First-principles data

According to PBEsol ΔSCF on r2SCAN geometries, Be on Ga's site next to interstitial Li in wurtzite GaN (P63mc) (charge 0, atom: Be with 4 N at 1.70 to 1.97 Å and 1 Li at 2.10 Å, part of the defect) (remark: such values missed their lab check, which had only other elements) has a Be 1s XPS chemical shift vs. Be on the Ga site (q = -1) of 0.68 eV.
At the PBEsol ΔSCF on r2SCAN geometries level, O-site S paired with Hf-site Sr in baddeleyite-type HfO2 (charge +2, on the O site with 3 Hf at 2.04 to 2.14 Å, atom: O with 1 S at 1.65 Å, 2 Hf at 2.10 to 2.39 Å and 1 Sr at 2.44 Å, 1.6 Å from the defect) (remark: such values missed their lab check) shows an O 1s XPS chemical shift vs. the equivalent site in the defect-free crystal of 2.23 eV and an O 1s XPS chemical shift vs. the mean of all oxygen sites in the defect-free crystal of 2.00 eV.
According to binary-encounter-Bethe (BEB) theory on G0W0 levels//ωB97X-D3(BJ), gaseous InMe(nBu) (name: butyl(methyl)indium) (remark: not checked against measurements) has a kiz (Maxwellian, Te = 2 eV) of 1.1e-15 m³/s, a kiz (Maxwellian, Te = 3 eV) of 6.4e-15 m³/s, a kiz (Maxwellian, Te = 5 eV) of 3.3e-14 m³/s and a kiz (Maxwellian, Te = 10 eV) of 1.5e-13 m³/s.
At the r2SCAN meta-GGA level, a Zn atom (bonded to 4 O; 3.91 Å from the defect) at an O vacancy holding one H (charge +1; as H on metal; the missing O was bonded to 2 In and 1 Ga; nearest metals Ga at 1.9 Å, In at 2.3 Å, In at 2.3 Å, Zn at 3.0 Å and In at 3.7 Å) in a-InGaZnO (In:Ga:Zn = 1:2:1) (remark: such values missed their lab check; a learned potential made the glass) shows a ⁶⁷Zn quadrupole coupling constant (C_Q) of -14.3 MHz and an asymmetry parameter η of the electric field gradient tensor of 0.83.
At the r2SCAN meta-GGA level, H-substituted rutile GeO2 (P42/mnm) ([H] = 1.5×10²¹ cm⁻³, 2.08% of O sites) (periodic array of neutral dopants, at the undoped r2SCAN lattice, no spin-orbit coupling) (remark: not checked against measurements; one dopant per cell can't show mixed charge states) shows a number of delocalised electrons contributed per dopant of 1.
According to binary-encounter-Bethe (BEB) theory on G0W0 levels//ωB97X-D3(BJ), gaseous MoOF4 (name: tetrafluorooxomolybdenum) (remark: not checked against measurements) has a total ionisation cross section σ_ion for 200 eV electrons of 9.07 Å², a total ionisation cross section σ_ion for 500 eV electrons of 6.03 Å² and a total ionisation cross section σ_ion for 1000 eV electrons of 3.85 Å².
At the HISS level, Ga-site Be paired with an As-site vacancy in GaAs (net spin 1 μB at charge +1 and 0 μB at charge 0, in a metastable form at charge +1 and 0) (remark: one charge is never the lowest (negative U); one vibration describes it poorly; such values missed their lab check) shows an energy of the effective phonon mode at charge +1, 1D configuration coordinate for the +1/0 transition of 10 meV, a HR factor, q = 0, starting at the q = +1 geometry of 58, an energy of the effective phonon mode at charge 0, 1D configuration coordinate for the +1/0 transition of 12 meV and a full width at half maximum of the emission band at 0 K for electron capture at charge +1 of 0.13 eV.
At the HSE06 hybrid DFT level, a non-defective Si-N bond near the Si3N4-on-Al0.25Ga0.75N interface (polar faces) (1.1 Å into the amorphous Si3N4 from interface 2, the N face, (000-1), of Al0.25Ga0.75N against Si3N4, total charge 0, reaction: Si-N + H2O → Si-OH + H-N) (remark: one path at one site in one model; the bonds that change differ from those named; an end point may not be fully relaxed; may include a change elsewhere in the stack; more than one step, with one saddle converged; not checked against measurements) shows a ΔETS vs. neutral site + H2O(g) of 1.95 eV.
According to DD-PBE0 on HSE06 geometries, Al-site Ag in AlN (charge +1, spin 3/2, about C3v symmetry, nucleus: Al with 4 N at 1.87 to 1.90 Å, 3.13 Å from the atom with the most spin, mean of 3 alike) (remark: the isotropic part lacks core polarization) has an a_iso(²⁷Al) of -4.73 MHz and an axial part b of the aluminum-27 hyperfine interaction (A∥ = A_iso + 2b) of 0.43 MHz.
According to HSE06 hybrid DFT, La on Zr's site in ZrSiO4 (I41/amd) (charge +1, spin 1, about C1 symmetry, nucleus: O with 1 Si at 1.60 Å, 1 Zr at 2.14 Å and 1 La at 2.44 Å, 2.43 Å from the atom with the most spin) (remark: the defect's images may have set the spin's place) has a ¹⁷O isotropic hyperfine coupling constant of -2.56 MHz, an anisotropic ¹⁷O hyperfine coupling constant b (A∥ = a + 2b) of -7.35 MHz, a ¹⁷O quadrupole coupling constant of 3.47 MHz, a ηQ of 0.61, a Voronoi spin population of the atom of 0.080 electrons and a Ns↑ − Ns↓ in the atom's PAW sphere of 0.001 electrons.
At the optB88-vdW//rev-vdW-DF2 level, the decomposition of surface-bound SiCl4 to surface-bound SiCl3 and Cl on Si-terminated PtSi(011) (b < a < c) bearing an Pt precoverage of 10.1 per nm² (1.58 nm² cell) (remark: the same calculation in rev-vdW-DF2 missed its lab check on clean surfaces' barriers) shows an Ea from the adsorbed reactant of 0.29 eV and an apparent activation energy relative to the gas-phase reactant of -0.45 eV.
According to HISS, the oxygen vacancy (V_O) close to the interface of ZnO(11-20) with amorphous Al2O3 (4.2 Å into the amorphous Al2O3 from interface 2, at a site bonded to 3 Al, Fermi level at the VBM of ZnO, against O2 molecules) (remark: one site in one model; not checked against measurements) has a formation energy of the +1 charge state of 3.89 eV and a formation energy of the 0 charge state of 7.18 eV.
According to HSE06 on r2SCAN geometries, BAs (F-43m) at a substitutional S doping level of 5.7×10²⁰ cm⁻³ (As-site dopant fraction x = 1.56%) (periodic array of neutral dopants, at the undoped r2SCAN lattice, no spin-orbit coupling) (remark: not checked against measurements) has an electron–dopant scattering potential (rms matrix element × cell volume) for states 0.66 Å⁻¹ apart and 0.01 eV from the band edge of 11 eV Å³.
At the r2SCAN+rVV10 level, the reaction O(surface) + 1/2 S2(g) → S(surface) + 1/2 O2(g) on initially bare α-Al2O3(1-102), after replacing 1.6 O per nm² by S (1.22 nm² cell) (remark: not checked against measurements) shows an average reaction energy from zero to this coverage of 2.32 eV.
According to DFT (PBEsol), the band of the O-H stretch of hydrogen-bonded OH bonded to Si (one mode per cell) at the reacting site after the step O-MoOCl3* + H2O → O-MoOCl2(OH)* + HCl (earlier: MoOCl4 binds at O-H and loses Cl as HCl) on α-cristobalite SiO2(101) with 4.9 single silanols per nm² (1.6 nm² cell) (remark: the product may have lower forms) has a mean bond distance of the stretching bonds of 0.995 Å.
At the r2SCAN+rVV10 level, a manganese adatom on gold (111) shows a shortest interatomic distance to Au at the equilibrium adsorption site (lowest in energy) of 2.58 Å, a vertical distance above the outermost atom of the clean surface, at the minimum-energy site of 1.89 Å, a Bader charge at the lowest-energy site of 0.85 e, an absolute Hirshfeld spin moment of the adatom at its most stable site of 4.84 Bohr magnetons and a ΔE(hcp − fcc) of 0.002 eV.
At the HSE06 hybrid DFT level, near-interface Zn_Hf in an a-HfO2/a-InGa3Zn2O8 stack (0.9 Å into the amorphous HfO2 from interface 2, at a site bonded to 6 O) (remark: one site in one model; a metastable level; this method missed its lab check) shows a -1/-2 trap level above the valence band edge of amorphous InGa3Zn2O8 of 1.33 eV, a thermodynamic transition level (-1/-2), energy below the conduction band minimum of amorphous InGa3Zn2O8 of 1.53 eV, a -1/-2 trap level above the valence band edge of amorphous HfO2 of 1.26 eV and a thermodynamic transition level (-1/-2), energy below the conduction band minimum of amorphous HfO2 of 4.30 eV.
At the PBE0-D3(BJ)/SMD//B3LYP-D4 level, Si-C bond cleavage of the SiF3-CF3 cluster by the HF2⁻ anion in aqueous solution (pristine or plasma-exposed low-k film model) (3 further explicit waters, etchant at 1 mol/L, associative path) (remark: this method missed its lab check; no saddle was found, so a constrained structure stands in for it) shows an activation free energy from the separated reactants to the first transition state (Si–F bond formation) at 25 °C of 31.8 kJ mol⁻¹.
At the DD-PBE0 on HSE06 geometries level, a Si antisite on the N site paired with Si-site Ti in β-Si3N4 (P63/m) (charge +3, spin 1, on the N site with 3 Si at a mean 1.74 Å, about Cs symmetry, nucleus: Ti with 6 N at 2.47 to 2.61 Å and 3 Si at 2.71 to 2.80 Å, part of the defect and with the most spin) (remark: transition-metal guests' couplings missed their lab check; much of the isotropic part may be the PAW potential's error; the orbital term is left out, and may be large) shows a ⁴⁷Ti isotropic hyperfine coupling constant of 25.8 MHz.
At the r2SCAN meta-GGA level, Br migration by the interstitial mechanism in TaN (P-6m2) (at rest Br takes a site of N and pushes that atom out) (remark: not checked against measurements; the small cell strains the interstitial, raising its energy; the small cell strains the saddle, raising its energy; a lower path may have been missed; reaching this path from the most stable site may cost more) shows an Em (3D diffusion, without ZPE) of 6.02 eV and an activation barrier for 3D migration including zero-point vibrational energy of 6.00 eV.
According to ωB97M-V//r2SCAN+rVV10, the reaction Sn* + GeCl4(g) → [1 Ge in Sn's place]* + SnCl4(g) at a top Sn atom (originally bonded to 5 O) on (110) face of rutile SnO2 without adsorbates (1.29 nm² cell) (remark: not checked against measurements; sensitive to the slab's thickness) has a reaction energy of the conversion of 0.35 eV.
At the r2SCAN+rVV10 level, polar Pca2₁ ZrO2 containing Sr on 6.25% of cation sites together with compensating O-site vacancies on 3.12% of O sites ((001) film at -2% biaxial strain, one quasi-random Zr30Sr2O62 cell, uniform polarization reversal through the tetragonal structure) (remark: not checked against measurements; the tetragonal structure is distorted; the reversed state isn't stable) shows an Eb to reach the tetragonal phase of 27.1 meV per formula unit.
According to r2SCAN+rVV10, a surface In atom (bonded to 5 O, and to O of the adsorbate; 1.4 Å below the adsorbate-free surface's top heavy atom; one of 2 alike) beside the adsorbed product of the step OH* + MeOH → OMe* + H2O on In2O3(111) (bixbyite, hydroxylated, bridging OH: 3.4 nm⁻²) (coverage 0.56 per nm²) (remark: the product may have lower forms) has a minimum bond distance r_min(In–O) of 2.16 Å, a distance from In to its farthest bonded O neighbor of 2.29 Å and a bond length between surface In and adsorbate O of 2.27 Å.
At the DFT (PBEsol) level, AlN with dual cation substitution by Zn (16.7%) and Ti (16.7%) in the layered-hexagonal (h-BN-type) phase, layers held planar (clamped to the wurtzite phase's (0001) plane at -3% biaxial strain, one quasi-random Al32Zn8Ti8N48 cell) (remark: not checked against measurements) shows a unit-cell edge length a of 3.073 Å and a cell length c of 4.730 Å.
At the r2SCAN+rVV10 level, the reaction Si-H + HCl → Si-Cl + H2 of one molecule with one Si-H bond in amorphous Si52N56H16 (a model of Si-rich SiN:H at 13 at.% H concentration) (at one 1.48 Å bond picked as typical, with the attacked Si bonded to 1 H and 3 N, and the leaving H to 1 Si, with the molecule beside it, before it reacts) (remark: the glass is a bond-switching model) shows a d(Si–H) between the attacked and leaving atoms of 1.47 Å, a Si–Cl distance (attacked atom to the molecule's Cl) of 3.81 Å, a Cl–H distance (Cl from the molecule, H the transferred atom) of 1.33 Å and a separation between the leaving and transferred hydrogen atoms of 2.84 Å.
At the ωB97X-D3(BJ) level, the silyl-transfer reaction CrO2Cl2 + Si2Cl6 → CrO2(SiCl3)Cl + SiCl4 in the gas phase shows an entropy of activation at 298 K and 1 bar (singlet pathway, from separated reactants) of -190.4 J/(mol K) and a zero-point energy of the singlet transition state relative to the separated reactants of 1.6 kJ mol⁻¹.
According to transition-state theory with Eckart tunneling on CCSD(T)//ωB97X-D3(BJ), the gas-phase proton-transfer ligand exchange between WOF4 and HN(CH3)2 forming WO(N(CH3)2)F3 + HF (remark: the same calculation in ωB97M-V missed its lab check on rates; its basis overbinds saddles with such heavy atoms, so the barrier is probably too low) has a log10 rate constant (cm3 molecule-1 s-1, 100 °C, high-P limit) of -16.4, a log10 rate constant (cm3 molecule-1 s-1, 200 °C, high-P limit) of -15.8, a log10 rate constant (cm3 molecule-1 s-1, 300 °C, high-P limit) of -15.4 and a log10 rate constant (cm3 molecule-1 s-1, 400 °C, high-P limit) of -15.1.
According to r2SCAN meta-GGA, polar Pca2₁ Hf0.5Zr0.5O2 containing Er on 6.25% of cation sites together with compensating O-site vacancies on 1.56% of O sites ((001) film at -2% biaxial strain, one quasi-random Hf15Zr15Er2O63 cell, lowest unconstrained path found for polarization reversal in 32 formula units) (remark: not checked against measurements; the path passes a structure below both polar states) has an energy barrier to polarisation reversal, ΔEb of 28.5 meV per formula unit.
At the optB88-vdW//rev-vdW-DF2 level, NH2NH adsorbed on Ir(211) precovered with 1.6 (Cp) per nm² (1.82 nm² cell) (remark: the same calculation in rev-vdW-DF2 missed its lab check on clean surfaces; the clean surface's cell may differ in width) shows a ΔΔE_ads vs. clean surface (positive = weaker binding) of 0.23 eV.
According to HSE06 hybrid DFT, F on O's site next to La on Hf's site in HfSiO4 (I41/amd) (charge -1, spin 1/2, about Cs symmetry, nucleus: Hf with 7 O at 2.07 to 2.22 Å and 1 F at 2.37 Å, 3.31 Å from the atom with the most spin) (remark: this charge is never the stable one; the isotropic part lacks core polarization) has a ¹⁷⁷Hf principal hyperfine coupling constant (smallest in magnitude) of 11.8 MHz, a hafnium-177 hyperfine interaction tensor eigenvalue with the middle absolute value of 12.4 MHz and a principal component of A(¹⁷⁷Hf) with the largest absolute value of 15.6 MHz.
According to RPBE, a vacancy on the Si sublattice at the Mo/Si-terminated (103) facet of MoSi2 (C11b) (ideal cut) (remark: the same calculation in r2SCAN missed its lab check on pure metals' adatoms; this ideal face wouldn't be stable in equilibrium) has a hopping barrier along [010] of 0.92 eV and a barrier height for migration crosswise to [010] of 1.72 eV.
According to r2SCAN on r2SCAN+rVV10 geometries, one HCl molecule in GeS2 with an amorphous structure (at one cell's lowest site, centred 3.38 Å from the nearest atom of the undisturbed glass, closest contact H to S 2.23 Å) (remark: not checked against measurements; a learned potential made the glass; for the intact gas, which may also react with the glass) has a solution energy (relative to the free gas, negative if bound) of -0.20 eV.